## Ga3AsTe3 in R3m
r²SCAN+rVV10 results
total magnetic moment per atom: 0.00 μ_B/atom

## Sr2CrO3 in Immm
r²SCAN0 results
total magnetic moment per atom: 0.00 μ_B/atom

## Hf3SnO18As4 in Cm
r²SCAN results
total magnetic moment per atom: 0.00 μ_B/atom

## baddeleyite-type hafnium oxide
HSE results
total magnetic moment per atom: 0.00 μ_B/atom

## TiFeCoAl in F-43m
r²SCAN results
total magnetic moment per atom: 0.00 μ_B/atom

## Sn3Tl2Mg3As8 in P-42m
r²SCAN+rVV10 results
total magnetic moment per atom: 0.00 μ_B/atom

## Ba6Ti4O13(O2) in Pm
r²SCAN+rVV10 results
total magnetic moment per atom: 0.00 μ_B/atom

## Ba3GeO4 in P-4
r²SCAN results
total magnetic moment per atom: 0.00 μ_B/atom

## HfSn3 in P42/mnm
GGA-PBEsol results
total magnetic moment per atom: 0.00 μ_B/atom

## Ta4Cu2NaO12 in Immm
r²SCAN results
remark: the magnetic order is undecided
total magnetic moment per atom: 0.05 μ_B/atom

## Au11Be6AgO24 in Cm
r²SCAN+rVV10 results
total magnetic moment per atom: 0.00 μ_B/atom

## Tl6HgTcP8O16F16 in C2/m
r²SCAN+rVV10 results
remark: the magnetic order is undecided
total magnetic moment per atom: 0.10 μ_B/atom

## OsRu2W in Ama2
r²SCAN results
total magnetic moment per atom: 0.00 μ_B/atom

## Ta2Si3As in P4/nmm
r²SCAN results
total magnetic moment per atom: 0.00 μ_B/atom

## VTiSbO6 in P-421m
r²SCAN+U results
remark: the magnetic order is undecided
total magnetic moment per atom: 0.00 μ_B/atom

## ZnY2Se4 in Pnma
r²SCAN+rVV10 results
total magnetic moment per atom: 0.00 μ_B/atom

## Pt3Zr3Sb4 in I-43d
r²SCAN results
total magnetic moment per atom: 0.00 μ_B/atom

## Nb3I7 in Cmce
r²SCAN+rVV10 results
total magnetic moment per atom: 0.00 μ_B/atom

## Ti2Ge3As in Cmcm
r²SCAN results
total magnetic moment per atom: 0.00 μ_B/atom

## Pt3CuAg2 in P-3m1
r²SCAN results
total magnetic moment per atom: 0.00 μ_B/atom

## Al4IrRh3Ba in P4/nmm
r²SCAN+rVV10 results
total magnetic moment per atom: 0.00 μ_B/atom

## V7Ti16FeO40 in P-1
r²SCAN+U results
remark: the magnetic order is undecided
total magnetic moment per atom: 0.02 μ_B/atom

## Be3WN4 in I-42m
r²SCAN+rVV10 results
total magnetic moment per atom: 0.00 μ_B/atom

## ordered Mg0.75Zn0.25S in P-43m
r²SCAN results
total magnetic moment per atom: 0.00 μ_B/atom

## Bi2Te in P-3m1
r²SCAN+D4 results
total magnetic moment per atom: 0.00 μ_B/atom

## Cs7Zn12InSe16 in P1
r²SCAN+rVV10 results
total magnetic moment per atom: 0.00 μ_B/atom

## Hf18FeBe17Cs2Te18 in C2
r²SCAN+rVV10 results
remark: the magnetic order is undecided
total magnetic moment per atom: 0.00 μ_B/atom

## Y2SiPoO4 in Pbcm
r²SCAN results
total magnetic moment per atom: 0.00 μ_B/atom

## VNbLa2O6 in P21/c
r²SCAN results
total magnetic moment per atom: 0.20 μ_B/atom

## ScMoN2 in P63/mmc
r²SCAN results
total magnetic moment per atom: 0.00 μ_B/atom

## half-Heusler titanium cobalt antimonide in F-43m
GGA-PBEsol results
total magnetic moment per atom: 0.00 μ_B/atom

## NaLiAl2O4 in P2/m
r²SCAN results
total magnetic moment per atom: 0.00 μ_B/atom